DFT results

Compound; Space group; System; Functional; Remark; Formation energy [eV/atom]; observed
In2AlBi3; P3m1; -; LDA; doubtful: it includes the strain energy of another functional's geometry; 0.06; -
PdNiSi2; Pmm2; -; r2SCAN; doubtful: it includes the strain energy of another functional's geometry; -0.40; -
Mn5Pd; P-3m1; -; MACE-MPA-0 (machine-learned potential); -; 0.03; -
In2AlP2As; P3m1; -; PBE; -; -0.32; -
Na3NbS4; P-43m; -; LDA; doubtful: it includes the strain energy of another functional's geometry; -1.07; -
OsPt2Ni; P4/mmm; -; r2SCAN; -; 0.19; -
ordered Sb2S1.5Te1.5; C2/m; -; optB88-vdW; -; -0.19; -
AuLi3; Fm-3m; -; r2SCAN; doubtful: it includes the strain energy of another functional's geometry; -0.40; -
ordered K0.5Li0.5S; P63/mmc; -; LDA; doubtful: it includes the strain energy of another functional's geometry; -1.01; -
SrSiN2; P-6m2; -; optB88-vdW; doubtful: it includes the strain energy of another functional's geometry; 0.84; -
PbBeS2; P-6m2; -; vdW-DF-C09; doubtful: it includes the strain energy of another functional's geometry; -0.55; -
InS; -; 2D slab; PBEsol; -; -0.54; -
InBAsBi; R3m; -; PBE; -; 0.31; -
W3Mo3PtAg; Pmmm; -; r2SCAN; -; 0.25; -
IrNi2Si6; P-3m1; -; SevenNet-0 (machine-learned potential); -; -0.42; -
Ti3Ir3GeSi2; P-62m; -; PBE; -; -0.86; -
FePtNi6; Fm-3m; -; PBEsol; -; -0.06; -
RbBr; P63/mmc; -; MACE-MPA-0 (machine-learned potential); -; -1.84; RbBr (cubic, Fm-3m): formation enthalpy = -394.6 kJ/mol (298 K)
CdZn2OTe2; Cm; -; PBEsol; -; -0.55; -
AsNbO4; Pnna; -; MACE-MPA-0 (machine-learned potential); -; -2.12; -
Zn2HfO4; Fd-3m; -; LDA; doubtful: it includes the strain energy of another functional's geometry; -2.47; -
W2O3Te3; Cmm2; -; r2SCAN; doubtful: it includes the strain energy of another functional's geometry; -0.88; -
SrVS3; P63/mmc; -; MACE-MPA-0 (machine-learned potential); -; -1.28; -
WSn4S10; P-3m1; -; LDA; doubtful: it includes the strain energy of another functional's geometry; -0.47; -